Calculated properties

Within HISS, ruthenium at an interstitial site in α-aluminum oxide [R-3c] (net magnetization 1 μB (q = +1), 2 μB (q = 0)) (remark: the spin is unsure) is found to have a ΔQ in the one-dimensional configuration coordinate diagram (+1/0) of 1.58 amu^½ Å and a largest shift in atomic position between the relaxed +1 and 0 charge states of 0.14 Å.

Within ωB97M-V/SMD//B3LYP-D4, the aqueous cleavage of the Si-N bond of SiH3-NHSiH3 (a cluster model of hydrogen-rich nitride or polysilazane) by OH⁻ (3 further explicit waters, etchant at 1 mol/L, associative path) (remark: this method missed its lab check) is found to have a Gibbs free energy of association of the separated reactants into the reactant complex at 25 °C of 32.7 kJ/mol, a ΔG_TS1 relative to the sum of the isolated reactants (Si–O bond making, T = 25 °C) of 42.8 kJ/mol, a G_rel of the intermediate (adduct, 25 °C, separated reactants as reference) of 18.4 kJ/mol, a ΔG‡ of the second TS (Si–N scission with H transfer, 25 °C) measured from the separated reactants of 40.9 kJ/mol and a free energy of the product complex with respect to the isolated reactants at 25 °C of -30.2 kJ/mol.

Within r2SCAN, an In atom (with a share of the trapped electrons; neighbours O at 2.13, 2.19, 2.38 and 2.61 Å; nearest metal Zn at 2.94 Å; 2.87 Å from the defect) at interstitial H (charge -1; as a hydroxyl; nearest metals Ga at 2.4 Å, Ga at 2.6 Å, Zn at 2.9 Å, In at 2.9 Å and Zn at 3.0 Å) in amorphous InGaZnO4 (a-InGaZnO4) (remark: such values missed their lab check, which had only other elements; a learned potential made the glass; it may ionize in a larger cell; metals trap two of the electrons, and in HSE06 such forms are almost never as stable as charge +1; includes a lasting rearrangement of the glass) is found to have a quadrupole coupling constant C_Q of ¹¹⁵In of 205 MHz and an electric-field-gradient (EFG) asymmetry η of 0.62.

Cl/Mo(110) adlayer system with atomic Cl (1.12 nm² of surface per periodic cell) was studied in rev-vdW-DF2, where its average formation energy per adsorbate with respect to Cl2 gas, 0.9 adsorbates/nm² equals -3.00 eV, its average formation energy per adsorbate with respect to Cl2 gas, 3.6 adsorbates/nm² equals -3.05 eV, its average formation energy per adsorbate with respect to Cl2 gas, 5.3 adsorbates/nm² equals -3.01 eV, its average formation energy per adsorbate with respect to Cl2 gas, 7.1 adsorbates/nm² equals -2.90 eV, its average formation energy per adsorbate with respect to Cl2 gas, 8.0 adsorbates/nm² equals -2.82 eV and its average formation energy per adsorbate with respect to Cl2 gas, 8.9 adsorbates/nm² equals -2.73 eV.

C replacing N at the 180° (21-30) DW in wurtzite-phase AlN (kinked IDB* (one kink per 2½ cells) advancing by kink motion, -2% biaxial strain in the plane normal to the polar axis, defect charge -1, wall area per defect 81 Å²) was studied in r2SCAN+rVV10 (remark: not checked against measurements; uncorrected for its images' field, which can attract the wall), where its energy barrier for the domain wall to step through the defect in the easier direction equals 1.107 eV, its Ea for the wall step through the defect, harder direction equals 1.109 eV, its largest overall uphill energy for the domain wall to get past the defect, easier of the two directions equals 1.374 eV and its overall energy barrier for the domain wall to pass the defect, harder direction equals 1.390 eV.

Within r2SCAN+rVV10, polar orthorhombic (Pca21) Hf0.5Zr0.5O2 with S on 3.12% of the anion sites (at zero stress, single quasirandom Hf16Zr16O62S2 supercell without domain walls, tensor axes: 1 long axis, 3 along P (P = 0 in fluorite)) is found to have a clamped-ion contribution to the piezoelectric constant e33 of 0.58 C/m², an internal-strain contribution to the piezoelectric constant e33 of -2.16 C/m² and a C33 (clamped-ion) of 411 GPa.

Within HSE06, germanium replacing magnesium in magnesium aluminate spinel [Fd-3m] is found to have a dNN(Ge–O) at q = +2 of 1.77 Å, a magnitude of the Ge displacement from its lattice site for defect charge +2 of 0.00 Å, a dNN(Ge–O) at q = 0 of 2.06 Å and a magnitude of the Ge displacement from its lattice site for defect charge 0 of 0.02 Å.

the gas-phase reaction ZrCl3(OEt) → ZrHCl3 + MeCHO was studied in transition-state theory on r2SCAN-D4//PBE0-D3(BJ) (remark: not checked against measurements; the saddle lies below the separated products), where its log10 of the first-order rate coefficient at the high-pressure limit, in s⁻¹, at 200 °C equals -11.8, its log10 of the first-order rate coefficient at the high-pressure limit, in s⁻¹, at 300 °C equals -6.4 and its log10 of the first-order rate coefficient at the high-pressure limit, in s⁻¹, at 400 °C equals -3.3.

Within scalar-relativistic Hartree-Fock, the scandium–antimony neutral-atom pair in isolation (pair energy minus the sum of the isolated-atom energies, lowest state found) (remark: not checked against measurements) is found to have an energy relative to the separated atoms at R = 0.6 Å of 1048.2 eV, an energy relative to the separated atoms at R = 0.7 Å of 616.2 eV, an energy relative to the separated atoms at R = 0.8 Å of 387.0 eV, an energy relative to the separated atoms at R = 0.9 Å of 256.0 eV, an energy relative to the separated atoms at R = 1 Å of 174.7 eV and an energy relative to the separated atoms at R = 1.1 Å of 120.6 eV.

Within RPBE-D3//r2SCAN+rVV10, Si2H6 adsorbed on amorphous SiO2 with 4.1 Si-CH3 per nm² (coverage 0.69 per nm², intact) (remark: not checked against measurements; one small patch, and a learned potential made the glass) is found to have an E_slab+ads − E_slab − E_ads,free of -0.43 eV.

Within HSE06 + one-dimensional multiphonon theory, beryllium replacing carbon in 4H-silicon carbide (quasi-cubic C site, spin moment 1 μB in charge state +3 and 0 μB in charge state +2) (remark: it has rearranged away from the named sites; the repulsion is overstated; such values missed their lab check badly, and real capture can be far faster) is found to have a direct NMP hole capture cross section, 300 K, charge state +2 of 2.1e-19 cm², a direct NMP hole capture cross section, 150 K, charge state +2 of 8.2e-21 cm², a direct NMP hole capture cross section, 450 K, charge state +2 of 9.1e-19 cm², a nonradiative hole capture coefficient at 300 K, direct multiphonon emission, for a centre initially in charge state +2 of 1.9e-12 cm³/s and an apparent activation energy Eσ for hole capture at charge +2, from the cross-section near 300 K of 0.10 eV.

Within r2SCAN+rVV10, polar Pca2₁ HfO2 containing Nd on 6.25% of cation sites together with compensating O-site vacancies on 1.56% of O sites ((001) thin film under +2% biaxial strain, one quasirandom Hf30Nd2O63 supercell) is found to have a mean atomic charge of Nd from Bader analysis of 2.21 e, a mean atomic charge of Hf from Bader analysis of 2.73 e and a mean atomic charge of O from Bader analysis of -1.37 e.

one Se atom on unsupported defective graphene (single C vacancy) was studied in r2SCAN+rVV10 (remark: only between two bound sites, not for getting free), where its zero-point correction to the barrier to pass through the sheet from where it lands equals 0.00 eV.

CHCHCHCC on the Ni/Si-terminated (111) surface of NiSi was studied in rev-vdW-DF2, where its net charge of the adsorbed species by Bader analysis equals -2.86 e, its adsorbate-induced work function change, one adsorbate per 1.16 nm² equals -0.43 eV and its highest-frequency harmonic mode of the adsorbate equals 3056 cm^-1.

nitrogen interstitial embedded in the layer of an unsupported 1T-SnSe2 monolayer was studied in dielectric-dependent range-separated hybrid r2SCAN (remark: the defect holds the carrier little better than the perfect sheet does; the same atoms are lower as another defect; such values missed their lab check), where its (1+/2+) defect level above the top of the valence band equals 0.23 eV, its (1+/2+) defect level below the bottom of the conduction band equals 2.13 eV and its position of the +2/+1 defect transition level relative to E_vac equals -6.81 eV.

Within r2SCAN, an In atom (with a share of the trapped electrons; neighbours O at 2.10, 2.23, 2.31 and 2.47 Å; nearest metal Zn at 2.65 Å; 2.6 Å from the defect) at interstitial H (charge -1; as a hydroxyl; nearest metals Zn at 2.5 Å, In at 2.6 Å, In at 2.6 Å, Ga at 2.7 Å and Zn at 2.9 Å) in amorphous In-Ga-Zn oxide (In:Ga:Zn = 5:1:6) (remark: a learned potential made the glass; it may ionize in a larger cell; metals trap two of the electrons, and in HSE06 such forms are almost never as stable as charge +1) is found to have an increase in s-electron count within the atomic sphere relative to the same atom without the defect of 0.16.

SiH(NMe2)3 adsorbed on bare bixbyite Y2O3(111) (coverage 0.52 per nm², reacted: split into SiC6H18N3 (on O and Y) and H (on Y), 1 Si-H bond opened) was studied in RPBE-D3//r2SCAN+rVV10 (remark: not checked against measurements; other products may be lower), where its adsorption energy of the reacted state relative to the gas-phase molecule (negative if exothermic) equals -2.10 eV.

A Zn atom (bonded to 5 O at 2.00 to 2.21 Å) in a-InGaZnO (In:Ga:Zn = 1:3:6) (melt-quench model no. 1, without defects) was studied in r2SCAN (remark: such values missed their lab check; a learned potential made the glass; the sign means little, as η is near 1), where its ⁶⁷Zn quadrupolar coupling constant C_Q equals -19.0 MHz and its electric-field-gradient (EFG) asymmetry η equals 0.94.

Within DD-PBE0 + transition-state theory with r2SCAN prefactors, oxygen vacancy in amorphous In–Ga–Zn–O (In:Ga:Zn = 2:1:2) (realization no. 6 of the 161-atom cell) (remark: a learned potential made the glass; not checked against measurements; the highest saddle's energy is only estimated; corrected for the glass's own relaxation) is found to have a log10 D (cm²/s) at 300 °C, EF at the CBM, with trapping in charge state 0 of -16.4 and a log10 D (cm²/s) at 400 °C, EF at the CBM, with trapping in charge state 0 of -14.3.

CCN(ads) on Al3Ti(110) with Al termination was studied in rev-vdW-DF2, where its net charge of the adsorbed species by Bader analysis equals -2.54 e, its adsorbate-induced work function change, one adsorbate per 1.4 nm² equals -0.05 eV and its highest-frequency harmonic mode of the adsorbate equals 1810 cm^-1.

Within harmonic transition-state theory on RPBE//rev-vdW-DF2, the reaction HCOOH* + O* → HCOO* + OH* on W(110) is found to have a common logarithm of the rate constant of the forward reaction in s⁻¹ per site, at 200 °C and unit coverages of 8.9, a common logarithm of the rate constant of the forward reaction in s⁻¹ per site, at 300 °C and unit coverages of 9.6, a common logarithm of the rate constant of the forward reaction in s⁻¹ per site, at 400 °C and unit coverages of 10.1 and a lg(k_rev/s⁻¹) at 300 °C, site-normalised, unit coverages of 11.9.

The reaction Si-O + H2O → Si-OH + H-O of one molecule with one Si-O bond in amorphous CaMgSi2O6 (at one 1.7 Å bond picked for a low transition state, with the attacked Si bonded to 5 O, and the leaving O to 2 Si at an angle of 126° to the bond) was studied in PBE0-D3(BJ) on r2SCAN+rVV10 geometries (remark: not checked against measurements; a learned potential made the glass; other bonds change too; the search is unsure in glasses with a metal), where its pre-reaction complex (PRC) formation energy from the free gas molecule and the empty glass host equals -0.56 eV.

Within ωB97X-D3(BJ), the transition state of the gas-phase reaction Si(CH3)3(NHSi(CH3)3) + Si(OH)(OSiH3)3 → Si(CH3)3(OSi(OSiH3)3) + Si(CH3)3(NH2) (singlet path; second reactant: a molecular model of a lone silanol; surface modeled: silica) is found to have a length of the developing hydrogen–nitrogen bond of 1.04 Å and a Mayer bond order of the developing hydrogen–nitrogen bond of 0.83.

The reaction H* + H* → H2(g) (recombinative desorption) at the two atoms of one dimer (Ge-H and Ge-H) on H-covered Si(001)-2×1, with its top two layers of Ge (cell cross-section 2.36 nm² parallel to the surface) was studied in HSE06-D3(BJ)//r2SCAN+rVV10 (remark: not checked against measurements; other bonds change too; the surface rearranged as it relaxed), where its net reaction energy to the desorbed, separated products equals 1.43 eV, its reaction energy to the adsorbed products, before desorption equals 1.33 eV and its desorption energy of the gaseous product equals 0.10 eV.